First-principles data

Al2In2BiAs2Sb in Pmm2 by r2SCAN -> atomic volume 29 A^3/atom
tantalum carbide TaC in P63/mmc by LAK -> mean density of states in a window of roughly ±0.2 eV centred on E_F 0.401 states/eV per atom, mean Fermi velocity ⟨v_F⟩ 6.623 10⁵ m/s
YAH (YAlO3) by GW (G0W0@PBE) -> calculated energy gap 5.6 eV
yttrium aluminum indium nitride Y3Al2InN6 in P31m by r²SCANh -> calculated energy gap 2.3 eV
Ti2Nb3CrN6 in P3m1, -2% uniaxial strain along [11-20] by PET-OMat-S (machine-learned potential) -> energy difference ΔE with respect to the unstrained lattice 3.241 meV per atom, uniaxial stress σ (positive in tension) -5.169 GPa
D022 NbAl3 in I4/mmm by PBEsol -> atomic volume 16 A^3/atom
HfSnS2Se2, 2D sheet by AM05 (remark: doubtful: it includes the strain energy of another functional's geometry) -> enthalpy of formation -0.9 eV atom⁻¹
EuBi3 in P4/mmm by SevenNet-l3i5 (machine-learned potential) -> arithmetic mean of the Voigt and Reuss shear moduli 4.58 GPa, Hill-averaged Young's modulus 13.29 GPa, maximum zone-centre phonon frequency ω_max of the modelled cell 63.67 cm^-1, Poisson's ratio from the Hill-averaged bulk and shear moduli 0.452, polycrystalline longitudinal sound velocity 2.256 km/s, polycrystalline transverse sound velocity 0.671 km/s
intermetallic Co5Ag2Cu in P3m1 by LDA (VWN) -> mean density of states in a window of roughly ±0.2 eV centred on E_F 0.895 states/eV per atom, spin polarization ratio near the Fermi energy -60.97 %, largest local magnetic moment (spin contribution) 1.645 μ_B
GeZn2O3 in P3m1 by LDA -> calculated energy gap 0.6 eV
intermetallic NbMnFe4 in P-6m2, +2% biaxial strain parallel to (0001) by PBE -> net magnetization 1.7 μ_B/atom
IrNi3Ge2Si2 in Pm, +1% biaxial strain parallel to (001) by RPBE -> mean density of states in a window of roughly ±0.2 eV centred on E_F 0.292 states/eV per atom